First-principles data

crystal & method & remark & stretched Ir-O bond length in the TS geometry (bond breaking) [Å] & magnitude of the TS imaginary frequency with the slab atoms held fixed [1/cm] & q_Bader(ads) at the TS [e] & zero-point energy correction to the forward activation energy [eV] \\
\hline
the reaction Ir(CH3C(O)CHC(CH2)O)(C2H4)2* → Ir(C2H4)2* + CH3C(O)CHC(CH2)O* on Ir(100) & rev-vdW-DF2 & the barrier may be too low, as DFT didn't follow the whole path & 2.68 & 61 & -0.48 & 0.01 \\